Calculated properties

binary-encounter-Bethe (BEB) theory on Hartree-Fock orbitals with an ωB97M-V threshold run on gaseous ZrCp(NMe2), name: (cyclopentadienyl)(dimethylamido)zirconium (remark: not checked against measurements; Hartree-Fock's electronic state may differ from DFT's) finished: maximum total ionisation cross section by electron impact = 24.4 Å², E(σ_max) for electron-impact ionization = 70 eV
r²SCAN run on V_O in an Mo(110)/a-SiO2/Mo(110) stack with 1.8 extra O atoms per nm², at interface 1, 1.7 Å away from the last atomic plane of the electrode, bonded to 2×Mo and 1×Si, 8.9×10¹³ cm⁻² (remark: one site in one model; only metastable here; includes a wider rearrangement of the stack; only its sign was checked against measurements) finished: electron injection barrier shift (positive = EWF increase) = 0.14 eV
transition-state theory on rev-vdW-DF2//r²SCAN+rVV10 run on amorphous TiO2 with 4.1 OH/nm², bis(cyclopentadienyl)dihydridomolybdenum adsorbed, lateral cell area: 1.46 nm² (remark: not checked against measurements; one patch of a glass that a learned potential made) finished: Arrhenius E_des for intact molecular desorption at 250 °C = 1.09 eV, log10 of the molecular desorption rate constant in s⁻¹ at 150 °C = 4.3, log10 of the molecular desorption rate constant in s⁻¹ at 250 °C = 6.8, log10 of the molecular desorption rate constant in s⁻¹ at 350 °C = 8.5, log10 of the molecular desorption rate constant in s⁻¹ at 450 °C = 9.6
PBEsol (partly with r²SCAN force constants) + T-matrix and Boltzmann transport run on β-Si3N4 (#176), Cr_Si, neutral defect with 2 unpaired electrons, concentration 1 × 10²⁰ cm⁻³, directionally averaged (remark: the same calculation in r2SCAN missed its lab check; leaves out scattering by the defect's spin or reorientation; this method makes the pure crystal's conductivity far too high) finished: additional thermal resistivity at 300 K = 5.5 m K/kW
r²SCAN-D4/SMD//B3LYP-D4 run on cleavage of the Si–N bond of the silicon nitride cluster model Si(OH)3-NH2 by H2SO4 in aqueous solution, 3 additional explicit water molecules, 1 M preassociated etchant, associative pathway (remark: this method missed its lab check) finished: Gibbs free energy of the reactant complex relative to the separated reactants at 25 °C = -26.0 kJ mol⁻¹, Gibbs free energy of the intermediate (adduct) relative to the separated reactants at 25 °C = -41.3 kJ mol⁻¹, G(TS2) − ΣG(isolated reactants) for Si–N bond breaking with 2 H transfers at 25 °C = -11.8 kJ mol⁻¹, relative Gibbs energy of the post-reaction complex (25 °C, separated reactants as zero) = -85.3 kJ mol⁻¹
r²SCAN + T-matrix and Boltzmann transport run on c-BN, substitutional Cu impurity at the B site, defect charge -2, carrier-phonon scattering not included (remark: this method missed its lab check on dopants that give free carriers; the defect's scattering is probably a little low) finished: defect concentration for a 10% reduction in lattice thermal conductivity at 300 K = 3.7e+18 cm⁻³, defect concentration for a 50% reduction in lattice thermal conductivity at 300 K = 6.2e+19 cm⁻³
optB86b-vdW run on bilayer of WSSe (Se-W-S from the bottom) on WSe2 in AbA AcA stacking, stacking order: bottom → top, anions: uppercase, in-plane lattices: strained to match (remark: not checked against measurements; sensitive to the choice of valence shells) finished: energy difference ΔE with respect to the AbA BaB stacking order = 71.06 meV per unit cell, interlayer spacing d (between the facing atomic planes) = 3.770 Å
LC-ωPBE-D3(BJ)/SMD//B3LYP-D4 run on the aqueous cleavage of the In-O bond of InF2(H2O)-OIn(OH)2(H2O) (a cluster model of In2O3) by HF2⁻, 3 further explicit waters, etchant at 1 mol/L, a path on which the metal first binds the new group (remark: this method missed its lab check; the change with temperature is unreliable; the metal has fewer neighbors than in many solids, so may react far more easily than its film; the metal may hold too few waters; ωB97M-V's barriers on metals are below measured ones; forms with a further bridge, which can be much lower, were left out) finished: log10(k_Eyring/s⁻¹) per bond at 80 °C with 1 mol/L etchant = 5.1